Computed values

crystal, space group, system, functional, remark, formation energy [eV per atom]
BiS3Sb3Te3, Pm, -, r2SCAN meta-GGA, doubtful: it includes the strain energy of another functional's geometry, -0.20
Pd3Se7TeTi, Cm, -, r²SCAN+D3(BJ), -, -0.51
C3HfSiTi3, R3m, -, HSE06 hybrid DFT, -, -0.92
Cl6NiSn, R-3, -, optB88-vdW, -, -1.03
AlBGaSb3, Cm, P1 order with 57% unlike pairs, HSE06 hybrid DFT, -, 0.06
Mg2S4Sn, I-42m, -, r2SCAN meta-GGA, -, -1.12
AgAl6Co, P-6m2, -, MACE-MPA-0 (machine-learned potential), -, -0.05
CdSe4Zn, P2_1/c, -, BLYP, -, -0.35